Formula	Symmetry	System	Method	Remark	Result
ZrPt3	I4/mmm	-	HSE	-	density of states within about 0.2 eV of the Fermi level 0.282 states/eV per atom; mean Fermi velocity 6.628 10⁵ m/s
Hf₂Ti₂PdCu intermetallic	Cmmm	-	OFR2	-	density of states within about 0.2 eV of the Fermi level 0.635 states/eV per atom
TiMoSe2Te2	P3m1	+1.6% biaxial strain in the (0001) plane	vdW-DF-cx	doubtful: the average over energy may be far from the value at the Fermi level itself, and can even change the other way	density of states within about 0.2 eV of the Fermi level 0.329 states/eV per atom
RuFe₃Cd₄ intermetallic	P4/mmm	-	r²SCAN	-	density of states within about 0.2 eV of the Fermi level 0.540 states/eV per atom; spin polarisation near the Fermi level -44.27 %; largest spin moment on one atom 2.897 μB
Zr₃Se₂Te₄	P3̄m1	-2.25% biaxial strain parallel to (0001), zero out-of-plane strain	r²SCAN+D3(BJ)	-	density of states within about 0.2 eV of the Fermi level 0.260 states/eV per atom; energy relative to the unstrained cell 9.480 meV/atom; mean in-plane stress, positive in tension -2.317 GPa
Hf6CoGa2	P-62m	at 8 GPa	GGA-PBEsol	-	density of states within about 0.2 eV of the Fermi level 1.042 states/eV per atom
RuNi4Si5	Cmmm	-	r²SCAN	-	density of states within about 0.2 eV of the Fermi level 0.313 states/eV per atom
nickel boride (Ni₂B)	I4/mcm	-	SCAN	-	density of states within about 0.2 eV of the Fermi level 0.577 states/eV per atom
IrPd₃ intermetallic	Pm3̄m	-	HSE12s	doubtful	density of states within about 0.2 eV of the Fermi level 0.734 states/eV per atom; mean Fermi velocity 5.544 10⁵ m/s
InPd6Te	P4/mmm	-1% uniaxial strain along [110]	MVS	-	density of states within about 0.2 eV of the Fermi level 0.439 states/eV per atom
Ag	Im-3m	-	GGA-PBEsol	-	density of states within about 0.2 eV of the Fermi level 0.279 states/eV per atom; mean Fermi velocity 13.76 10⁵ m/s; elastic constant C11 108.1 GPa; elastic constant C12 119.0 GPa; elastic constant C44 68.19 GPa
ruthenium germanide (Ru₃Ge)	P6₃/mmc	-	LDA	-	density of states within about 0.2 eV of the Fermi level 1.446 states/eV per atom
CoNi₃ intermetallic	P6̄m2	biaxially strained by +1.5% in the (0001) plane	HSE	doubtful: the average over energy may be far from the value at the Fermi level itself, and can even change the other way	density of states within about 0.2 eV of the Fermi level 0.464 states/eV per atom
Ag₉Cu intermetallic	C2/m	at 4 GPa	optPBE-vdW	-	density of states within about 0.2 eV of the Fermi level 0.246 states/eV per atom
HfTa2C	Cmmm	+1% uniaxial strain along [100]	GGA-PBEsol	-	density of states within about 0.2 eV of the Fermi level 0.486 states/eV per atom; mean Fermi velocity 4.210 10⁵ m/s; energy relative to the unstrained cell 1.506 meV/atom; uniaxial stress, positive in tension 3.235 GPa
CoAuSn₂ intermetallic	P3̄m1	-	r²SCAN	-	density of states within about 0.2 eV of the Fermi level 0.521 states/eV per atom; mean Fermi velocity 6.754 10⁵ m/s